Simulation summary

r2SCAN + transition-state theory with r2SCAN vibrations run on Pd vacancy on the Pd/Si-terminated (11-21) surface of Fe2P-type Pd2Si, top atoms rearranged into the most stable geometry found in the bulk-terminated surface cell (remark: this method missed its lab check on pure metals' adatoms; the vibrations may not be converged with the k-points; the crystal distorts easily, so it may depend on the cell; may be far off, as the crystal is nearly unstable; the path runs obliquely to this direction) finished: log10 of the defect diffusion coefficient along [11-2] in cm²/s at 300 °C = -11.3, log10 of the surface diffusion coefficient for mass transport times layer thickness, δD_s in cm³/s, at 100 °C along [11-2] for the stoichiometric crystal = -32.5, log10 of the surface diffusion coefficient for mass transport times layer thickness, δD_s in cm³/s, at 300 °C along [11-2] for the stoichiometric crystal = -24.5, log10 of the surface diffusion coefficient for mass transport times layer thickness, δD_s in cm³/s, at 400 °C along [11-2] for the stoichiometric crystal = -22.4
rev-vdW-DF2 run on van der Waals stack of two oppositely oriented SnSe2 monolayers in the AbC AcB arrangement, under -2% biaxial strain, stacking listed bottom to top, anions in uppercase (remark: not checked against measurements) finished: calculated band gap = 0.4 eV
DD-PBE0 on HSE06 geometries run on sinoite (disilicon dinitride oxide), oxygen–silicon divacancy, charge 0, spin 1, about C1 symmetry, nucleus: N with 2 Si at 1.69 Å, with the most spin (remark: the ground state is unsure) finished: isotropic hyperfine parameter A_iso of ¹⁴N = 24.2 MHz, axial part b of the ¹⁴N hyperfine interaction (A∥ = a_iso + 2b) = 18.7 MHz, C_Q(¹⁴N) = 5.40 MHz, N↑ − N↓ in the atom's Voronoi cell = 0.805 electrons
rev-vdW-DF2 run on the reaction CCHCHC* → CHCHC* + C* on Al-terminated γ-TiAl(110) (remark: this method missed its lab check) finished: transition-state energy relative to the adsorbed reactant = 1.51 eV
a collision-limit estimate on ωB97M-V//PBE0-D3(BJ) run on gas-phase reaction [In(vinyl)3]2 → 2 In(vinyl)3 (remark: not checked against measurements) finished: upper bound on log10(k∞/s⁻¹) at 200 °C = 10.0, upper bound on log10(k∞/s⁻¹) at 300 °C = 11.5, upper bound on log10(k∞/s⁻¹) at 400 °C = 12.6
transition-state theory on r2SCAN-D4//PBE0-D3(BJ) run on the gas-phase reaction SnH3(iBu) → SnH2 + isobutane (remark: not checked against measurements) finished: log10 of the HPL rate constant k∞ in s⁻¹ at 200 °C = -9.1, log10 of the HPL rate constant k∞ in s⁻¹ at 300 °C = -5.2, log10 of the HPL rate constant k∞ in s⁻¹ at 400 °C = -2.4
DFT (PBEsol) run on H/Si(100)-(2×1) at 1 ML coverage (one H on each dimerized Si), band of the C-H stretch of CH2 bonded to C and N (the lower in wavenumber of 2 such; one mode per cell) at the reacting site after the step Si-H* + Hf(NEtMe)4 → Si-NEtMe* + HfH(NEtMe)3, supercell cross-section 1.2 nm² (remark: not checked against measurements; the product may have lower forms) finished: infrared band strength per cell for out-of-plane polarisation = 0.0 km/mol
r2SCAN on PBEsol geometries run on OsAl in Pm-3m, antisite disorder, long-range order parameter 0.00, where 1 is ordered and 0 random (remark: run without spin, though such a defect may be magnetic; the lattice partly rebuilt itself on relaxing; a cell changed shape, which a film might not allow) finished: approximate Al share of the projected DOS at the Fermi level = 3 %, approximate Os share of the projected DOS at the Fermi level = 97 %
scalar-relativistic LDA run on Mo–Ba pair (neutral atoms, isolated), energy: CM frame, scattering: classical, potential: repulsive part, state: lowest found (remark: not checked against measurements) finished: momentum-transfer cross section at 100 eV = 5.41 Å², momentum-transfer cross section at 300 eV = 3.50 Å², momentum-transfer cross section at 1000 eV = 1.94 Å², momentum-transfer cross section at 3000 eV = 1.05 Å²
a collision-limit estimate on r2SCAN-D4//PBE0-D3(BJ) run on gas-phase reaction [InCl2Br]2 → 2 InCl2Br (remark: not checked against measurements) finished: upper bound on log10(k∞/s⁻¹) at 200 °C = 5.3, upper bound on log10(k∞/s⁻¹) at 300 °C = 7.8, upper bound on log10(k∞/s⁻¹) at 400 °C = 9.5
ωB97X-D3(BJ) run on gas-phase oxidative addition Ru(cymene) + SiH4 → RuH(cymene)(SiH3), cymene: p-cymene finished: Si–H bond length (reacting bond, second reactant) = 1.48 Å, BO_Mayer(Si–H) of the reacting bond in reactant 2 = 0.96, q_Hirshfeld(Si) in reactant 2 = 0.29 e
TASK run on near-interfacial V_O in an amorphous HfO2/In3GaZn2O8 bilayer, both layers amorphous, d_int = 6.4 Å (in a-In3GaZn2O8, from interface #1) (remark: one site in one model; a metastable level in HSE06; the same calculation in HSE06 missed its lab check) finished: +1/0 trap level above the valence band edge of amorphous In3GaZn2O8 = 1.00 eV
CCSD(T)//ωB97X-D3(BJ) run on bond scission in a free Si(SiCl3)Cl2 molecule to form SiCl2 and SiCl3 (remark: not checked against measurements) finished: bond dissociation energy (BDE) at 0 K = 1.53 eV
CCSD(T)//ωB97X-D3(BJ) run on the gas-phase dissociative electron attachment e⁻ + SnH2Cl → SnH2⁻ + Cl (remark: not checked against measurements) finished: E_th (thermochemical, 0 K) = 1.60 eV
r2SCAN ΔSCF on r2SCAN+rVV10 geometries run on (101) surface of α-cristobalite SiO2 with a single-silanol density of 4.9 nm⁻², O atom (in C4H10AlO4; bonded to C and Al; accepting an H bond from O) of the adsorbed product of the step O-AlMe(OiPr)* + O3 → O-Al(OiPr)(OOOMe)* (earlier: AlMe2(OiPr) monomer binds at O-H and loses Me as CH4), adsorption density 0.61 nm⁻² (remark: its lab check passed, but had no case like this; the product may have lower forms) finished: E_B(O 1s) (adsorbate-free surface E_vac = 0, calibrated to one experimental line) = 537.09 eV, O 1s binding energy shift relative to the substrate peak = -0.88 eV, initial-state component of the O 1s binding energy shift with respect to the substrate line = -0.69 eV, final-state relaxation term in BE(O 1s) − BE(substrate O 1s) = -0.19 eV
r2SCAN+rVV10 run on amorphous HfO2 with 6.7 OH per nm², reaction O-H* + HfCp2Cl2 → O-Hf(C5H5)2Cl* + HCl (HfCp2Cl2 = dichlorobis(cyclopentadienyl)hafnium) at a full inhibitor layer of acetic acid (bound by AcOH + OH* → C2H3O2* + H2O; 6.7 per nm²), less one molecule per cell,, 1.19 nm² cell (remark: a surface atom is drawn up, over an unknown barrier; an unconfirmed saddle; one patch of a glass that a learned potential made) finished: reacting H-Cl distance at the transition state = 1.30 Å, reacting Hf-O distance at the transition state = 1.97 Å, reacting O-H distance at the transition state = 2.31 Å, reacting Hf-Cl distance at the transition state = 3.98 Å
ωB97M-V//ωB97X-D3(BJ) run on gas-phase dissociation SnMeF3⁺ → SnF3⁺ + CH3 (remark: not checked against measurements) finished: E_diss at 0 K = 1.67 eV
HSE06 on r2SCAN geometries run on InGaZnO4 (amorphous, low density, 5.24 g/cm³), O atom (bonded to 1 In, 2 Ga and 1 Zn at 1.90 to 2.37 Å), quenched, defect-free, sample ID 1 (remark: such values missed their lab check; a learned potential made the glass) finished: NQCC C_Q for ¹⁷O = 3.83 MHz
ωB97M-V//ωB97X-D3(BJ) run on gas-phase dissociation GaHEt2⁻ → GaEt2⁻ + H (remark: not checked against measurements; the ion is at best metastable) finished: E_diss at 0 K = 2.33 eV
LAK on r2SCAN geometries run on amorphous In-Ga-Zn oxide (In:Ga:Zn = 2:3:1), In atom (bonded to 7 O; to 6 O without the defect; 3.94 Å from the defect) at interstitial H (charge -1; as H on metal; nearest metals Ga at 1.6 Å, In at 2.2 Å, Ga at 3.0 Å, Zn at 3.0 Å and Ga at 3.3 Å) (remark: such values missed their lab check, which had only other elements; a learned potential made the glass; usually not the lowest form at this charge; includes a lasting rearrangement of the glass) finished: nuclear quadrupole interaction constant C_Q(¹¹⁵In) = -297 MHz
HSE06 + Boltzmann transport with a constant relaxation time run on BaAu in Pnma, r2SCAN structure, axes b < c < a (remark: the same calculation in r2SCAN missed its lab check on Hall coefficients for a constant mean free path; the mean Hall coefficient's sign depends on the scattering that is assumed) finished: ordinary Hall coefficient R_0 at 295 K in a weak field parallel to a (negative for electron-like carriers) = 4.29 ×10⁻¹⁰ m³/C, ordinary Hall coefficient for B ∥ b and ω_cτ ≪ 1 at 295 K (R_H < 0 for electrons) = -3.23 ×10⁻¹⁰ m³/C, low-field ordinary Hall coefficient R_H at 295 K for B ∥ c = 10.5 ×10⁻¹⁰ m³/C, directionally averaged low-field Hall coefficient R_0 at T = 295 K = 3.84 ×10⁻¹⁰ m³/C
DFT (PBEsol) run on wz-AlN with Si and compensating vacancies on 6.25% and 2.08% of the cation lattice sites, respectively, (0001) film, ε_xx = ε_yy = -2%, single SQS cell (Al44Si3N48) (remark: not checked against measurements) finished: longitudinal sound velocity v_33^D = 11.18 km/s
LAK on r2SCAN geometries run on amorphous indium-zinc oxide (5:1 In:Zn), In atom (neighbours O at 2.01, 2.07, 2.08 and 2.13 Å; nearest metal In at 3.19 Å; 2.87 Å from the defect) at an O vacancy (charge +1; the missing O was bonded to 3 In and 1 Zn; nearest metals In at 1.7 Å, Zn at 2.4 Å, In at 2.7 Å, In at 2.9 Å and In at 2.9 Å) (remark: a learned potential made the glass; it may ionize in a larger cell; this form is never the stable one in HSE06) finished: spin-up minus spin-down s-electron count in the atomic PAW sphere = 0.005 electrons, p component of the local spin magnetization in the PAW sphere = -0.002 electrons, net spin of d character in the atom's projector augmented-wave sphere = 0.000 electrons
r2SCAN+rVV10 run on clean Y2O3(111) surface of the bixbyite phase, reaction Y* + 3 HCl(g) + CO(g) → Y vacancy holding 3 H + YCl3(CO)(g) at a top Y atom (originally bonded to 5 O), 1.94 nm^2 surface supercell (remark: not checked against measurements) finished: overall reaction energy, normalised to the number of atoms removed = -0.85 eV